Calculated properties

- K2Na3Br5 (C2/m): r²SCAN effective mass of electrons 0.37 m_e
- Li4CdN2 (C2/m), +2.4% biaxial strain in the (0001) plane: HSE (remark: doubtful) effective mass of electrons 0.57 m_e
- Li2BrI (P4/mmm): DFT-LDA effective mass of electrons 0.33 m_e
- Cs2SiF6 (Fm-3m): DFT-LDA effective mass of electrons 0.50 m_e
- Be2Mg3Se2Te3 (R3m), with the lattice vectors of Be2Cd3Se2Te3: GGA-PBEsol effective mass of electrons 0.21 m_e
- Pb2CPNIBr (Pm): HLE17 effective mass of electrons 0.84 m_e
- Pb2Al2O5 (Immm): DFT-LDA effective mass of electrons 0.74 m_e
- CeNF (R-3m): r²SCAN (remark: doubtful) effective mass of electrons 6.25 m_e
- Sr2NbN3 (C2/c), -1% biaxial strain in the (001) plane: GGA-PBEsol (remark: doubtful) effective mass of electrons 0.91 m_e
- RuAgF6 (P-31c), P = 5 GPa: r²SCAN effective mass of electrons 2.52 m_e
- LuSF (R-3m): HSE effective mass of electrons 0.53 m_e
- NiAs-type BaO, with the lattice vectors of RaO: r²SCAN effective mass of electrons 0.62 m_e; vs observed: unstrained BaO (phase not stated): electron mass = 0.59 m_e (600 K, Hall mobility)
- SrSnS2 (R-3m): AM05 effective mass of electrons 0.27 m_e
- Sr3As2O8 (R-3m), with the lattice vectors of Sr3Nb2O8: r²SCAN effective mass of electrons 0.40 m_e
- Na2LiSbS4 (I-4), with the lattice vectors of Na2LiSbSe4: TASK (remark: doubtful) effective mass of electrons 1.23 m_e
- LaSn2TaO6 (R-3): LAK effective mass of electrons 0.51 m_e
- C4Cl3CoO4Si (R3): HSE06+D3 effective mass of electrons 8.82 m_e
- Rb2SBr4 (I4/mmm): rMS-RPBEl effective mass of electrons 1.09 m_e
- Be2Si2P3As (C2): sX-LDA effective mass of electrons 0.32 m_e
- C6FI2N3O6 (C2): r2SCAN+D4 (remark: doubtful) effective mass of electrons 3.32 m_e
- C10H10I4N2Zn (P2_1/c): rVV10 effective mass of electrons 4.36 m_e
- SnHgS2 (P3m1): SCAN effective mass of electrons 0.62 m_e
- Pb2HgZn2Te5 (R3m): r²SCAN effective mass of electrons 0.45 m_e
- FePb2C6P6 (P-3): mBEEF effective mass of electrons 0.43 m_e